- amorphous Si3N4 surface with 4.3 NH2 nm⁻² and 4.3 NH nm⁻², reaction N-H* + MoO2Cl2 → N-MoO2Cl* + HCl at a full inhibitor layer of pivalic acid (bound by tBuCOOH + NH2* → C5H9O2* + NH3; 3.4 per nm²), less one molecule per cell,, A = 1.16 nm², P = 10 Pa: transition-state theory on rev-vdW-DF2//r2SCAN+rVV10 (remark: not checked against measurements; its edge-sharing tetrahedra may be unusually reactive; one patch of a glass that a learned potential made; the slab has a lower form; with estimated vibrations) Arrhenius activation energy of the surface reaction starting from the adsorbed state at 400 °C 1.38 eV, log10 of the surface reaction rate constant relative to the adsorbed state, k in s⁻¹, T = 400 °C 2.9, log10(k_−1/s⁻¹) for the reverse step at 400 °C 11.4, log10 of the reactive sticking coefficient at 400 °C -10.0
- InGaZnO4 (space group P2/m), interstitial F, with its cations ordered, net spin 2 μB at charge +1 and 1 μB at charge 0, in a metastable form at charge 0: hybrid DFT (HSE06) (remark: the same atoms are lower as another defect; such energies were too low in their lab check) photon energy of vertical emission on electron capture at charge +1, if radiative 1.11 eV, Franck-Condon photoionization energy for hole release from charge +1 1.91 eV
- Ru(0001)-(2×2) with 0.25 ML of O in hcp sites, C atom (in C14H17Ru; bonded to 3 C and Ru; one of 2 alike) of the adsorbed product of the step Ru(EtCp)2 → C14H17Ru* + H* (Ru(EtCp)2 dissociates at a C-H bond of an ethyl's CH3), adsorbed at a surface density of 0.99 × 10¹⁴ per cm²: PBEsol ΔSCF on r2SCAN+rVV10 geometries (remark: not checked against measurements; the product may have lower forms; the hole is probably overscreened in this small cell) core-level C 1s binding-energy shift (relative to C bonded to 3 C and Ru in gaseous Ru(EtCp)2, after adding the adsorbate-free surface's work function) 0.04 eV
- glassy In2O3, In atom (bonded to 6 O; 3.21 Å from the defect) at interstitial H (charge +1; as a hydroxyl; nearest metals In at 2.5 Å, In at 2.5 Å, In at 2.7 Å, In at 2.8 Å and In at 2.9 Å): LAK on r2SCAN geometries (remark: such values missed their lab check, which had only other elements; a learned potential made the glass; the sign means little, as η is near 1) indium-115 quadrupolar coupling C_Q -118 MHz
- monoclinic HfO2 (space group P21/c), interstitial Ir, charge +3: DFT (r2SCAN) (remark: such values missed their lab check) initial-state O 1s core-level binding energy shift relative to the pristine crystal, averaged over 2 atoms at 2.0 Å from the defect center (lower value of 2 inequivalent site types at that distance) 1.52 eV, mean O 1s BE shift vs. defect-free bulk in the initial-state approximation (2 atoms 2.0 Å from the defect centre, higher-valued of 2 groups at this distance) 1.70 eV, O 1s core-electron binding energy shift ΔCEBE referenced to defect-free bulk (initial-state model, mean of 2 atoms at a distance of 2.2 Å from the defect centre) 1.36 eV, O 1s core-electron binding energy shift ΔCEBE referenced to defect-free bulk (initial-state model, mean of 2 atoms at a distance of 3.1 Å from the defect centre) 0.48 eV, O 1s XPS binding energy shift from the pristine host (initial-state approximation, one atom 3.4 Å away from the defect center) 0.47 eV, O 1s core-electron binding energy shift ΔCEBE referenced to defect-free bulk (initial-state model, mean of 2 atoms at a distance of 4.1 Å from the defect centre) 0.87 eV
- the gas-phase protolysis TaBr5 + HCOOH → Ta(HCOO)Br4 + HBr: PBE0-D3(BJ)//ωB97X-D3(BJ) (remark: the same calculation in ωB97M-V missed its lab check on activation energies) enthalpy of the singlet transition state relative to the separated reactants at 298 K 2.3 kJ mol⁻¹
- Sc-substituted m-phase ZrO2 (P21/c) with a Sc cation fraction of 12.5% and a compensating O-vacancy fraction of 3.12%, zero stress, one Zr28Sc4O62 special quasirandom structure (SQS): r2SCAN+rVV10 mean atomic charge of Sc from Bader analysis 2.11 e, mean atomic charge of Zr from Bader analysis 2.67 e, mean atomic charge of O from Bader analysis -1.34 e
- gaseous TeCl2, name: tellurium dichloride: ωB97M-V without VV10//ωB97X-D3(BJ) (remark: not checked against measurements) orientationally averaged static electronic polarizability 10.2 Å^3
- clean W(110), ordered monolayer of the phosphonic acid C12H11O3P (R-PO(OH)2 → RPO3H* + ½ H2, R = biphenyl-4-yl): BEEF-vdW on rev-vdW-DF2 geometries (remark: this kind of calculation missed its lab check) surface coverage that minimizes the energy per molecule (out of 3.54, 4.04 and 4.72) 3.54 molecules/nm²
- bare Mo(110), reaction SiH3(NiPr2) → SiH2(NiPr2)* + H* (SiH3(NiPr2) = (diisopropylamino)silane) at a full inhibitor layer of aniline (bound by aniline → C6H6N* + ½ H2; 2.6 per nm²), 1.54 nm² cell, gas at 10 Pa: transition-state theory on r2SCAN+rVV10 (remark: not checked against measurements; a product has no bond to the surface, and might desorb; other bonds change too; with estimated vibrations) log10(k_−1/s⁻¹) for the reverse step at 250 °C -6.9
- a-In–Ga–Zn–O with cation ratio In:Ga:Zn = 1:1:2, Ga atom (bonded to 4 O; 3.17 Å from the defect) at an O vacancy holding one H (charge -1; as H on metal; the missing O was bonded to 2 Ga and 1 Zn; nearest metals In at 1.8 Å, Zn at 2.1 Å, Ga at 2.7 Å, In at 3.0 Å and Ga at 3.1 Å): DFT (r2SCAN) (remark: not checked against measurements; a learned potential made the glass; it may ionize in a larger cell; metals trap two of the electrons, and in HSE06 such forms are almost never as stable as charge +1; without the cell's charged background, about 0.2 eV higher per unit of positive charge; with the core hole its sign may differ) Ga 1s XPS binding energy shift (initial-state approximation) referenced to the mean of all Ga sites in the defect-free film -0.21 eV, initial-state chemical shift of the Ga 1s XPS binding energy from the same atom's defect-free value 0.28 eV
- oxygen vacancy in amorphous In–Ga–O (In:Ga = 1:5), 180-atom cell, configuration 5, Fermi energy at the conduction band edge, ½O2 reference: DFT (r2SCAN) (remark: a learned potential made the glass; not checked against measurements) combined formation (lowest) and long-range migration energy, E_f + Eb, in the +2 charge state 4.20 eV
- Si-O bond breaking by H2O, with assistance from H3PO4, in the water-solvated Si(OSiH3)2(OH)-OSiH3 cluster model of SiO2, plus 3 explicit H2O, etchant conc. 1 M, proceeding associatively: ωB97M-V/SMD//B3LYP-D4 (remark: this method missed its lab check) gas-phase electronic contribution to the activation free energy at 25 °C -41.3 kJ mol⁻¹, ΔΔG‡_solv (continuum model, 25 °C) 49.4 kJ mol⁻¹, zero-point energy contribution to the Gibbs free energy of activation at 25 °C -1.7 kJ mol⁻¹, thermal enthalpy part of the Gibbs energy barrier at 25 °C -5.4 kJ mol⁻¹, entropic contribution (−TΔS‡) to the Gibbs free energy of activation at 25 °C 70.8 kJ mol⁻¹
- oxygen vacancy in 1:3:6 amorphous In-Ga-Zn oxide (In:Ga:Zn cation ratio), 154-atom cell, configuration 7, Fermi energy at the conduction band edge, ½O2 reference: hybrid DFT (HSE06) (remark: a learned potential made the glass; not checked against measurements) formation energy of the energetically most favourable site, charge +2 2.85 eV, formation energy of the energetically most favourable site, charge 0 2.38 eV
- gaseous PMe2(vinyl): PBE0-D3(BJ) molecular dipole 1.24 D, HOMO energy, E_HOMO -6.28 eV, computed ΔE_HOMO-LUMO 5.94 eV, zero-point energy (ZPE) 310.5 kJ mol⁻¹, standard molar entropy at 298 K 348 J/(mol K), strongest IR band position (harmonic) 955 cm^-1
- pair of neutral Ag and Hf atoms in vacuum, zero of energy at infinitely separated atoms, lowest electronic state obtained: scalar-relativistic ωB97M-V (remark: not checked against measurements) V(r = 0.9 Å) 391.1 eV, V(r = 1 Å) 238.7 eV